Computed values

r2SCAN+rVV10 on r2SCAN geometries gives an isolated Ga atom dissolved interstitially in a-C:H (H atomic fraction 36%) (charge 0, mean over cells) (remark: not checked against measurements; the glass is a bond-switching model; charge or spin leaves the guest in some cells; a lower path may be missing) a barrier to diffuse 10 Å from its lowest-energy site of 2.45 eV.
CCSD(T)//PBE0-D3(BJ) predicts that the gas-phase reaction ZrCl3(OiPr) → ZrCl3(OH) + propene (remark: not checked against measurements) has an enthalpy of reaction at 298 K of 81.0 kJ/mol.
LAK + Landauer transport predicts that Al at the Σ11 (332)[1-10] symmetric tilt grain boundary in bcc Mo (substituting for Mo, 4.3 solute atoms per nm²) (remark: the same calculation in r2SCAN missed its lab check on pure metals' clean boundaries; may not be converged) has a segregation-induced change in GB specific resistance of -0.032 fΩ m², a specific resistance of 0.925 fΩ m², a mean reflection coefficient for electrons of 51.7 % and a ballistic Landauer conductance per unit area of 0.5586 ×10¹⁵ S/m².
DFT-LDA predicts that anion-doped polar o-ZrO2 with 3.12% of the anion sites occupied by N and 1.56% of the O sites vacant as charge compensation (stress-free, Zr32O61N2 cell, uniform polarization reversal with the polar and spacer layers swapping roles) (remark: not checked against measurements) has an energy barrier to polarisation reversal, ΔEb of 49.5 meV per formula unit, an energy of the polarization-reversed state with respect to the starting state, for a fixed dopant arrangement of 36.2 meV per formula unit and a spontaneous polarization Ps (half the switched charge along c) of 53.2 μC/cm2.
harmonic transition-state theory on r2SCAN+rVV10//rev-vdW-DF2 gives WOCl2(a) → WCl2(a) + O(a) on the Si-terminated (112) face of the tetragonal polymorph of WSi2 (remark: the same calculation in rev-vdW-DF2 missed its lab check on barriers; the surface itself rearranges) a log10 kb (s⁻¹ per site, unit coverages) at 300 °C of 1.0.
r²SCAN predicts that H_i defect in amorphous In-Ga-Zn oxide, cation ratio In:Ga:Zn = 1:4:1 (mean over O sites bonded to 2 In + 2 Ga) (remark: a learned potential made the glass; not checked against measurements) has a site energy relative to the O-site mean in charge state +1 of 0.27 eV.
ωB97M-V//ωB97X-D3(BJ) gives gaseous SnMe2(OMe)2 (name: dimethoxodimethyltin) an O 2p weight in the hole orbital created by vertical ionization of 75 %, a H 1s weight in the hole orbital created by vertical ionization of 13 %, a C 2p weight in the hole orbital created by vertical ionization of 10 % and an RMS radius of the vertically ionized orbital of 1.6 Å.
HISS gives an interstitial N atom (N_i) in monoclinic HfO2 (net spin 1 μB at charge -2 and 0 μB at charge -3) (remark: one charge is never the lowest (negative U); the same atoms are lower as another defect) a mass-weighted lattice relaxation ΔQ between the -2 and -3 charge states of 7.49 amu^½ Å and a largest shift in atomic position between the relaxed -2 and -3 charge states of 0.46 Å.
GGA-PBEsol predicts that Cl substituting for W at the coincidence interface of tetragonal WSi2(110) with Ta-terminated WC-type TaN(0001) (one solute atom per 0.71 nm², matched at 4:9 surface cells, rotated by 0.2°, TaN strained by 3.1% and 2.3%) (remark: not checked against measurements; an idealized interface, with no sites tried inside the TaN) has an impurity segregation energy at the most favourable site with respect to a substitutional lattice site in bulk WSi2 (negative = exothermic) of -3.04 eV.
r2SCAN-D4//ωB97X-D3(BJ) gives the gas-phase dissociative electron attachment e⁻ + ZnMe2(thf) → ZnMe(thf)⁻ (as loosely held pieces) + CH3 (thf: tetrahydrofuran) (remark: not checked against measurements) a thermodynamic threshold energy at 0 K of 2.24 eV.
B2GP-PLYP-D3(BJ)//ωB97X-D3(BJ) predicts that the gas-phase dissociative ionization e⁻ + BCl2(NEt2) → BCl(NEt2)⁺ + Cl + 2 e⁻ (remark: not checked against measurements) has a thermodynamic threshold energy at 0 K of 11.18 eV.
LAK gives an N vacancy in a TiN(001)/monoclinic ZrO2(010)/TiN(001) stack (4.2 Å inside the electrode from interface 1, at a site bonded to 6 Ti, 9.2×10¹³ per cm²) (remark: one site in one model; not checked against measurements) a defect formation energy at the electrode Fermi level, referenced to N2 molecules of 2.63 eV.
DFT-LDA gives a two-dimensional GeS monolayer with the SnS-type lattice (at +4% strain along the armchair axis with the other axis held, in a form with the polar displacement turned along the zigzag axis, on the polar form's lattice) (remark: not checked against measurements) an energy difference ΔE relative to the polar phase of 169.23 meV per 4-atom cell.
HSE06 on r2SCAN geometries gives an In atom (bonded to 5 O; to 6 O without the defect; 2.61 Å from the defect) at an O vacancy holding one H (charge -1; as H on metal; the missing O was bonded to 2 In, 1 Ga and 1 Zn; nearest metals Zn at 2.1 Å, Ga at 2.2 Å, In at 2.6 Å, Ga at 3.2 Å and In at 3.2 Å) in a-InGaZnO4 at a low density of 4.75 g/cm³ (remark: such values missed their lab check, which had only other elements; a learned potential made the glass; it may ionize in a larger cell; metals trap two of the electrons, and in HSE06 such forms are almost never as stable as charge +1; includes a lasting rearrangement of the glass) a quadrupole coupling constant C_Q of ¹¹⁵In of -364 MHz.
HSE predicts that regular network Al-O bond near the interface of a-InGaZn4O7 with an a-Al2O3 overlayer (0.9 Å into the amorphous Al2O3 from interface 1, total charge 0, reaction: Al-O + H2 → Al-H + H-O) (remark: one path at one site in one model; the reactants have a lower arrangement; not checked against measurements) has an initial-state energy relative to the isolated neutral site and gas-phase H2 of 1.14 eV.
rev-vdW-DF2 gives solid Zr(C16H20)(BH4)2 (C16H20 has SMILES CC(C)(c1ccc[cH-]1)C(C)(C)c1ccc[cH-]1) (molecular crystal, space group P-1, 2 formula units per primitive cell) a ρ of 1.350 g cm⁻³.
DD-r2SCAN predicts that F on the N site next to an interstitial H atom (F_N–H_i) in wurtzite GaN (space group P6_3mc) (in its lowest form at each charge) (remark: not checked against measurements) has a relaxation volume at charge +1, Fermi level at the top of the valence band of 8.8 Å^3, a charge-state +1 relaxation volume, Fermi level pinned to the conduction band edge of 14.8 Å^3, a strain derivative of the defect formation energy, dE_f/dε, for biaxial tension in the (001) plane, q = +1, EF at the VBM of -185 meV/%, a minimum ∂E_form/∂ε over orientations, uniaxial tension along [100] with lateral relaxation, charge state +1, Fermi level at Ev of -102 meV/% and a max. dE_f/dε over orientations (uniaxial stress ∥ [100], tensile ε > 0, q = +1, EF = E_VBM) of -3 meV/%.
LC-ωPBE-D3(BJ)/SMD//B3LYP-D4 predicts that the conversion of HBr + Sn(OH)2(CH3)(OSn(OH)2(CH3)) to SnBr(OH)2(CH3) + Sn(OH)3(CH3) in water (undissociated molecules at 1 mol/L in pure water, no explicit solvent) (remark: checked against only a few measurements) has a ΔG at 25 °C of -84.1 kJ/mol.
r²SCAN gives antipolar Pbca-HfO2 with 3.12% of the host cations replaced by strontium and 1.56% of the oxygen sites left vacant to compensate (clamped to the polar phase's (111) plane at +3% biaxial strain, in its own lowest orientation, one quasi-random Hf31SrO63 cell) (remark: not checked against measurements) a calculated bandgap energy (counting any defect levels) of 4.7 eV.
a collision-limit estimate on r2SCAN-D4//PBE0-D3(BJ) predicts that the gas-phase reaction Ge(NiPr2)4 → Ge(NiPr2)3 + NiPr2 (remark: not checked against measurements) has a log10(k∞,max/s⁻¹) at 200 °C of 2.2, a log10(k∞,max/s⁻¹) at 300 °C of 5.6 and a log10(k∞,max/s⁻¹) at 400 °C of 7.9.
r2SCAN+rVV10 predicts that a free-standing (111) slab of polar orthorhombic (Pca21) Hf0.5Zr0.5O2 with 5 cation layers (polar axis c, Hf and Zr in alternate planes, at -1.5% biaxial strain, with 1 × (OH⁻ added on the positive face and H⁺ added on the negative face) per 44 Å² cell) (remark: not checked against measurements) has a percentage change from bulk in the separation of cation layers 1 and 2 (labelled from the positively polarised face) of 0.3 %, a percentage change from bulk in the separation of cation layers 2 and 3 (labelled from the positively polarised face) of -0.2 %, a percentage change from bulk in the separation of cation layers 3 and 4 (labelled from the positively polarised face) of 0.1 % and a percentage change from bulk in the separation of cation layers 4 and 5 (labelled from the positively polarised face) of -0.3 %.
a collision-limit estimate on PBE0-D3(BJ) gives the gas-phase reaction FeCl2 → FeCl + Cl (remark: not checked against measurements; a ground state's spin is unsure) a log10(k∞,max/s⁻¹) at 200 °C of -35.4, a log10(k∞,max/s⁻¹) at 300 °C of -26.4 and a log10(k∞,max/s⁻¹) at 400 °C of -20.0.
optB88-vdW on rev-vdW-DF2 geometries predicts that an ordered monolayer of the carboxylic acid C5H10O2 (R-COOH → RCOO* + ½ H2, R = butyl) on unmodified copper (100) (5.26 molecules per nm², 2 per cell) (remark: not checked against measurements; noisy by about 0.05 eV) has a work function of the bare surface of 4.83 eV.
rev-vdW-DF2 gives cleavage of chlorine from surface-bound SiBr2Cl, with SiBr2 and Cl both staying adsorbed, on TaSi2(10-12) terminated by silicon a d(Cl–Si) at the transition state for the bond being cleaved of 2.65 Å, a magnitude of the TS imaginary frequency with the slab atoms held fixed of 30 1/cm, a q_Bader(ads) at the TS of -0.72 e and a zero-point vibrational energy correction to the forward reaction barrier of -0.01 eV.